At the ωB97X-D3(BJ) level, the addition reaction WOF4 + H2S → W(OH)(SH)F4 in the gas phase shows a Hirshfeld partial charge on the W atom of the first reactant of 1.01 e, a reacting H-S bond distance in reactant 2 of 1.34 Å and a Mayer bond order (MBO) of the reactive H–S bond in the second reactant of 0.99.